eta-NRu2Zr4, tungsten-for-zirconium substitution (6-fold site), 1 in 16; r2SCAN; lattice constant a 12.33 Å; average nearest-neighbor distance at the 6-coordinate dopant site 2.607 Å; atomic volume change ΔΩ/Ω0 -0.917 %
AsFeO3 (#160), titanium-for-arsenic substitution, 1 in 6; PBE (remark: doubtful); total magnetization of the cell 0.235 Bohr magnetons; largest on-site spin moment 3.776 Bohr magnetons
MgCdZn2O4 (Cm); MACE-MPA-0 (machine-learned potential); atomic volume 13.4 Å^3/atom
TiRhCoAl (P4mm); MACE-MPA-0 (machine-learned potential); heat of formation -0.76 eV atom⁻¹
C4Si2VW (#156), neutral vacancy on the silicon sublattice (site 2 of 2), 32-atom cell, from the pure elements; PBE+rVV10L (remark: doubtful: it includes the strain energy of another functional's geometry); formation energy E_f 4.13 eV
HfO3SZr (#25), neutral interstitial zirconium, 24-atom cell; PBEsol; calculated maximum gap around the Fermi energy 1.213 eV; calculated E_gap (HOMO-LUMO) 0.000 eV
InAl2As2Sb (Imm2); PET-OMAD-S (machine-learned potential); heat of formation -0.25 eV atom⁻¹
Cd4MgS4Te (#119); WC; harmonic mean of the directional hole effective masses 0.569 m0
Sn2SO3 (R-3m); r2SCAN; calculated maximum gap around the Fermi energy 2.372 eV; calculated E_gap (HOMO-LUMO) 2.372 eV
S3SeSn2 (#156), antimony-for-tin substitution (site 4 of 4), 1 in 12; LDA (remark: doubtful); total magnetization of the cell 0.000 Bohr magnetons; largest on-site spin moment 0.000 Bohr magnetons
β-MoSi2 (P6222), (0001) surface, 11.0 Å film; PBE; electron work function 4.23 eV [experimental value: MoSi2 (I4/mmm): work function = 4.73 eV]
MoReS4 (C2/m), sheet, 1 layer; LDA; electron work function 4.70 eV